DFT results

zincblende silicon carbide, Cl-for-C substitution, q = +3, defect density 1×10²⁰ cm⁻³, without phonon-carrier scattering; r2SCAN + T-matrix and Boltzmann transport (remark: this method missed its lab check on dopants that give free carriers; the defect's scattering is probably a little low); average phonon-defect scattering rate at 2 THz due to force-constant changes only 0.11 ns⁻¹; average phonon-defect scattering rate at 3 THz due to force-constant changes only 0.65 ns⁻¹; average phonon-defect scattering rate at 4 THz due to force-constant changes only 2.5 ns⁻¹; average phonon-defect scattering rate at 6 THz due to force-constant changes only 29 ns⁻¹; average phonon-defect scattering rate at 8 THz due to force-constant changes only 150 ns⁻¹; average phonon-defect scattering rate at 12 THz due to force-constant changes only 90 ns⁻¹